At the r2SCAN + SOC level, cubic KSbO₃ shows a valence-band spin splitting Δ_v of 0.00 meV, a valence-band spin-splitting coefficient α of 0.00 eV Å, a conduction-band spin splitting Δ_c of 0.00 meV and a conduction-band spin-splitting coefficient α of 0.00 eV Å.
At the r²SCAN level, Ra₂CaPaO₆ in C2/m shows a Ra-site V_zz of 7.13 ×10²¹ V/m², a (V_xx − V_yy)/V_zz at the Ra site of 0.97, a Ca-site V_zz of -0.36 ×10²¹ V/m², a (V_xx − V_yy)/V_zz at the Ca site of 0.93, a Ca quadrupolar coupling constant C_Q (absolute value) of 0.354 MHz and a max. NQR freq. (Ca) of 0.069 MHz.
At the r²SCAN level, Ac₂Mn₂O₃Se₂ in I4/mmm shows a theoretical bandgap of 1.48 eV.
According to r²SCAN, SrYb(CN₂)Br₂ in Cm has an E_hull of 34 meV per atom, an energy of cohesion of 4.94 eV/atom, a density of 5.10 g/cm3 and an energy of formation including the spin-orbit interaction of -1.538 eV/atom.
According to r²SCAN, NiCr₃S₆ in R-3 has a PDOS(E_F) of nickel 3d orbitals per eV per atom of Ni of 0.36, a PDOS(E_F) of chromium 3d orbitals per eV per atom of Cr of 0.36 and a PDOS(E_F) of sulfur 3p orbitals per eV per atom of S of 0.46.
According to r2SCAN+rVV10, C₆H₄Cl₅NSTe₂ in P-1 has a Te 5s orbital occupancy per atom of 1.8, an occupied Te 5s band center relative to the valence band maximum of -10.41 eV, a Te 5p orbital occupancy per atom of 2.5, an occupied Te 5p band center relative to the valence band maximum of -3.75 eV, a S 3p orbital occupancy per atom of 3.9 and an occupied S 3p band center relative to the valence band maximum of -3.03 eV.
At the r2SCAN+rVV10 level, C4H6HgN8S2 in P21/c shows a S-site V_zz of -20.8 ×10²¹ V/m², a (V_xx − V_yy)/V_zz at the S site of 0.88, a S quadrupolar coupling constant C_Q (absolute value) of 35.0 MHz and a max. NQR freq. (S) of 19.6 MHz.
At the r²SCAN level, La4PdAl12 in Im-3m shows a theoretical bandgap of 0.00 eV.